Computed values

compound & symmetry & system & theory & remark & highest phonon wavenumber at q = 0 (without LO–TO splitting) [cm-1] \\
\hline
Ni$_5$Al$_3$ & Cmmm, #65 & +1% biaxial strain in the (100) plane & GGA-PBEsol & without LO-TO splitting & 403 \\
AlBAs$_2$ & R3m, #160 & at 15 GPa & GGA-PBEsol & without LO-TO splitting & 722 \\
PtGeTe & Pmn2$_1$, #31 & - & GGA-PBEsol & without LO-TO splitting & 242 \\
Cs$_4$Li$_4$PoTe$_3$ & I4mm, #107 & - & r²SCAN & without LO-TO splitting & 303 \\
Ti$_3$VC$_2$N$_2$ & Cmmm, #65 & - & GGA-PBEsol & without LO-TO splitting & 712 \\
KLi$_2$Sb & Pmmn, #59 & - & PET-OMAD-S+D3(BJ) (machine-learned potential) & without LO-TO splitting & 412 \\
Hf$_2$TiVN$_2$ & Pm, #6 & - & SevenNet-l3i5 (machine-learned potential) & without LO-TO splitting & 549 \\
CsRb2Na3Bi2 & R-3m & - & PBEsol+D3(BJ) & without LO-TO splitting & 259 \\
CoPd3Ni4 & P4/mmm & - & MACE-MPA-0 (machine-learned potential) & without LO-TO splitting & 237 \\
InGa4P2As3 & R3m & -1.2% biaxial strain in the (0001) plane & MACE-MPA-0 (machine-learned potential) & without LO-TO splitting & 356 \\
Cu$_2$Al & C2/m, #12 & - & EAM (force field) & doubtful: it relaxed to a cell whose proportions differ from the given one's by over 8%; without LO-TO splitting & 310 \\
CsGeTlCl6 & P312 & - & r²SCAN & without LO-TO splitting & 243 \\